Task: estimate the RPBE//rev-vdW-DF2 result for *SiHCH₃ → *CH₃ + *SiH on the Si-terminated (111) facet of CoSi₂.
Answer: intrinsic activation energy of the surface step, from the adsorbed reactant 1.43 eV

Q: What does ωB97X-D3(BJ) give for gaseous Se(SH)2⁺ (doublet, cation of: bis(sulfanyl)selenium)?
A: The centre-to-ligand Se–S distance is 2.139 angstrom and the angle S-Se-S is 96 degrees.